First-principles data

According to PET-OMat-S+D3(BJ) (machine-learned potential), GaInAlN3 (C2/m) has a B0 of 193 GPa.
At the SevenNet-0+D3(BJ) (machine-learned potential) level, rhombohedral Cs2CdTe2O6 (R-3m, #166) shows a B0 of 42 GPa.
At the PET-OMAD-S (machine-learned potential) level, tetragonal NaYBi6 (P4/mmm, #123) shows a B0 of 51 GPa.
According to MACE-MPA-0 (machine-learned potential), rhombohedral CdB2ZrO6 (R-3, #148) has a B0 of 125 GPa.
According to PET-OMat-S (machine-learned potential), orthorhombic Ag3CuNi2Sn2 (Amm2, #38) has a B0 of 101 GPa.
At the PET-OMat-S (machine-learned potential) level, B2 MnAu (Pm-3m, #221) shows a B0 of 104 GPa.
At the GGA-PBE level, cubic Cs4SnS4 (P-43m, #215) shows a B0 of 11 GPa.
At the PET-OMat-S (machine-learned potential) level, rhombohedral SnMgTe2 (R-3m, #166) shows a B0 of 42 GPa.
According to PET-OMat-S (machine-learned potential), orthorhombic LiCr3O8 (Pnnm, #58) (remark: not the ground state) has a B0 of 43 GPa.
At the MACE-MPA-0 (machine-learned potential) level, hexagonal In2GaAlS6 (P-6m2, #187) shows a B0 of 82 GPa.
At the GFN1-xTB (tight binding) level, monoclinic In6PAs5 (Cm, #8) shows a B0 of 55 GPa.
At the GGA-PBE level, In2Ga3P5 (C2) (on the lattice of In2Ga3As5) shows a B0 of 37 GPa.